First-principles data

SiH4 adsorbed on chlorinated rutile TiO2(110) with 2.6 terminal and 2.6 bridging Cl per nm², 0.87 intact molecules per nm² | r2SCAN+rVV10 (remark: at best metastable, as a reacted form is lower in r2SCAN+rVV10) | deformation energy of the surface 0.04 eV | deformation energy of the adsorbate 0.02 eV | interaction energy of adsorbate and substrate frozen in their adsorbed geometries -0.62 eV | Ec^nl contribution to E_ads -0.25 eV | ΔZPE_ads 0.06 eV | highest harmonic ν̃ of the adsorbate 2283 cm⁻¹